Computed values

Mg<sub>6</sub>CrS<sub>8</sub> in No. 225 by OFR2 -> D(E) averaged from about 0.4 eV below to about 0.4 eV above E<sub>F</sub> 0.506 states/eV per atom, spin polarization near the Fermi level 47.52 %, maximum spin magnetic moment on a single atom 2.662 Bohr magnetons
Ta<sub>2</sub>MnSe<sub>4</sub> in No. 2, Mn-site W (WMn), 1 in 4 by r²SCAN-L -> D(E) averaged from about 0.4 eV below to about 0.4 eV above E<sub>F</sub> 0.363 states/eV per atom, spin polarization near the Fermi level -1.25 %, M<sub>tot</sub> per cell 3.384 Bohr magnetons, maximum spin magnetic moment on a single atom 4.032 Bohr magnetons